{"compound": "OH⁻-induced splitting of the Si–Si linkage in SiH(SiH3)2-SiH3 (a molecular model of silicon) in water with N(CH3)4⁺ present", "system": "3 further explicit waters, etchant at 1 mol/L, its parts already together, associative path", "method": "ωB97M-V/SMD//B3LYP-D4", "remark": "this method missed its lab check", "electronic energy of the post-reaction complex with respect to the separated reactants [kJ mol⁻¹]": -115.5}
{"compound": "reaction Cu(CH3N(CH3)CH2CH(CH2)O)(dmap)* → Cu(dmap)* + CH3N(CH3)CH2CH(CH2)O* on Al-terminated θ-CuAl2(001)", "system": "dmap: 1-dimethylamino-2-propoxide", "method": "harmonic transition-state theory on RPBE//rev-vdW-DF2", "remark": "a bond is so stretched that an adsorbate may be little more than its pieces; the barrier may be too low, as DFT didn't follow the whole path", "log10 of the rate constant of the forward reaction in s⁻¹ at 200 °C": 13.0, "log10 of the rate constant of the forward reaction in s⁻¹ at 300 °C": 13.1, "log10 of the rate constant of the forward reaction in s⁻¹ at 400 °C": 13.1}
{"compound": "OH- and NH-terminated β-Si3N4(0001) (6.0 OH/nm², 6.0 NH/nm²)", "system": "reaction O-[C3H9Si]* + MoCl5 → O-MoCl4* + [C3H9Si]Cl at a full inhibitor layer of (dimethylamino)trimethylsilane (bound by SiMe3(NMe2) + H* → SiC3H9* + C2H7N; 2.0 per nm²), 1.50 nm² cell", "method": "HSE06-D3(BJ)//r2SCAN+rVV10", "remark": "not checked against measurements; the slab has a lower form", "ΔE, separated reactants → adsorbed products [eV]": -0.23}
{"compound": "vacancy on the O sublattice at the 180° ferroelectric domain wall on (100) in polar orthorhombic (Pca2₁) HfO2", "system": "with the tetragonal pattern kept and the polar layers in register, charge +2, defect at (0.25, 0.75, 0.25) of the non-polar parent's cell, 3-fold O site, one defect per 51 Å² of wall, wall moving with oxygen staying in its cation tetrahedron", "method": "r2SCAN on r2SCAN+rVV10 geometries", "remark": "not checked against measurements; depends on the cell's width", "activation energy for motion of an equal area of pristine domain wall [eV]": 0.321}
{"compound": "initially bare anatase TiO2(101), after replacing 7.8 O per nm² by 2 Cl each", "system": "1.16 nm² cell", "method": "r2SCAN+rVV10", "remark": "a rebuilt layer, which a real surface needn't reach", "mean Bader charge of added Cl bonded to 1 Ti [e]": -0.47, "d_Cl-Ti (avg.), added Cl bound to 1 Ti [Å]": 2.190}
{"compound": "the aqueous cleavage of the Si-N bond of Si(OH)3-NH2 (a cluster model of silicon nitride) by F⁻", "system": "1 further explicit water, etchant at 1 mol/L, associative path", "method": "LC-ωPBE-D3(BJ)/SMD//B3LYP-D4", "remark": "this method missed its lab check; with so few waters the separated reactants lie too high, so the etchant seems too reactive", "Gibbs free energy of the reactant complex relative to the separated reactants at 25 °C [kJ mol⁻¹]": -5.5, "ΔG of TS1 for Si-F bond formation at 25 °C with respect to the separate reactants [kJ mol⁻¹]": 16.4, "G(first intermediate, adduct) − G(separated reactants) at 25 °C [kJ mol⁻¹]": 2.1, "relative free energy of the second transition structure (H transfer) at 25 °C, with the sum of the isolated reactants set to zero [kJ mol⁻¹]": 19.6, "ΔG(IM2) relative to isolated reactants (adduct, T = 25 °C) [kJ mol⁻¹]": 13.2, "Gibbs free energy of the third intermediate (adduct) relative to the separated reactants at 25 °C [kJ mol⁻¹]": 3.9}
{"compound": "4H-CSi", "system": "As_i diffusion, path: the lowest for long-range travel within one plane, charge +1", "method": "HSE06", "remark": "a change of spin could lower the barrier; not checked against measurements", "diffusion energy barrier [eV]": 3.09}
{"compound": "V_O defect in the interface region of a-HfO2 on a-InGaZn4O7", "system": "0.9 Å into the amorphous InGaZn4O7 from interface 2, at a site bonded to 1 Hf + 1 In + 2 Zn", "method": "HSE06", "remark": "one site in one model", "total spin magnetisation in charge state +1 [μB]": 1, "shortest Zn–In separation across the vacancy, charge state +1 [Å]": 3.08, "largest Hirshfeld-projected spin on any one atom, an In atom, charge state +1 [μB]": 0.30}
{"compound": "a 2-atom W cluster on bare GaAs(110)", "system": "lowest form found, including any reaction with the surface", "method": "r2SCAN+rVV10", "remark": "it reacts with the surface, and a lower structure may well be missing", "smallest W-W separation within the cluster [Å]": 2.50, "nearest-neighbour distance to surface As [Å]": 2.40, "Q_Bader of the cluster [e]": 1.18, "total Hirshfeld spin moment of the cluster [μB]": 0.0, "adhesion energy from a single-point free-cluster reference at the supported geometry (positive if bound) [eV]": 8.21}
{"compound": "amorphous In-Ga-Zn oxide (In:Ga:Zn = 2:1:1)", "system": "In atom (bonded to 6 O; 2.82 Å from the defect) at interstitial H (charge +1; as a hydroxyl; nearest metals Zn at 2.5 Å, Ga at 2.5 Å, In at 2.6 Å, Ga at 2.7 Å and In at 2.8 Å)", "method": "r2SCAN", "remark": "such values missed their lab check, which had only other elements; a learned potential made the glass; the sign means little, as η is near 1", "QCC C_Q for In-115 [MHz]": -101, "EFG asymmetry parameter η": 0.90}
{"compound": "intermediate in the aqueous cleavage of the Si-C bond of Si(OH)3-CH3 (a cluster model of a low-k organosilicate) by water (helped by NH3)", "system": "3 further explicit waters, etchant at 1 mol/L, associative path; at this point: adduct", "method": "B3LYP-D4/C-PCM", "Si–C distance to the leaving group [Å]": 1.886}
{"compound": "gas-phase dissociation C2F5CH=CH2 → CH2CHCF2 + CF3", "system": "parent molecule: 3,3,4,4,4-pentafluoro-1-butene", "method": "r2SCAN-D4//ωB97X-D3(BJ)", "remark": "not checked against measurements", "bond dissociation energy D_0 [eV]": 3.10}
{"compound": "bare CoSi2(111), ending in a Si-Co-Si trilayer", "system": "surface Si atom (bonded to 3 Co and 3 Si, and to C of the adsorbate; level with the adsorbate-free surface's top heavy atom) beside reacted GaEt3 (split into C4H10Ga (on Co and Si) and C2H5 (on Si)), coverage 0.91 per nm²", "method": "PBEsol ΔSCF on r2SCAN+rVV10 geometries", "remark": "its lab check passed, but had no case like this; other products may be lower", "EB(Si 2p3/2) (EF = 0, calibrated to one experimental line) [eV]": 99.12, "Si 2p3/2 binding energy shift relative to the substrate peak [eV]": -0.46}
{"compound": "gas-phase dissociative electron attachment e⁻ + SnCl3(OEt) → SnCl2(OEt) + Cl⁻", "method": "ωB97M-V//ωB97X-D3(BJ)", "remark": "not checked against measurements", "thermochemical threshold at 0 K [eV]": 0.02}
{"compound": "diamond cubic Si", "space_group": "Fd-3m", "system": "substitutional Sn dopant, neutral, 1e20 defects/cm³", "method": "PBEsol (partly with r2SCAN force constants) + T-matrix and Boltzmann transport", "remark": "the same calculation in r2SCAN missed its lab check", "mean phonon-defect scattering rate τ⁻¹ at 1 THz from the force-constant perturbation VK alone [ns⁻¹]": 0.0079, "mean phonon-defect scattering rate τ⁻¹ at 1.5 THz from the force-constant perturbation VK alone [ns⁻¹]": 0.044, "mean phonon-defect scattering rate τ⁻¹ at 2 THz from the force-constant perturbation VK alone [ns⁻¹]": 0.18, "mean phonon-defect scattering rate τ⁻¹ at 3 THz from the force-constant perturbation VK alone [ns⁻¹]": 7.5, "mean phonon-defect scattering rate τ⁻¹ at 4 THz from the force-constant perturbation VK alone [ns⁻¹]": 43, "mean phonon-defect scattering rate τ⁻¹ at 6 THz from the force-constant perturbation VK alone [ns⁻¹]": 24}
{"compound": "gas-phase dissociation Pt(MeCp)Me2 → Pt(MeCp)Me + CH3", "method": "ωB97M-V//ωB97X-D3(BJ)", "remark": "not checked against measurements; a ground state's spin is unsure", "bond dissociation energy D_0 [eV]": 2.59}